Calculated properties

BiSeBr [Pnma] was studied in r²SCAN+D4, where its hole conductivity effective mass (directional harmonic mean) equals 0.882 mₑ.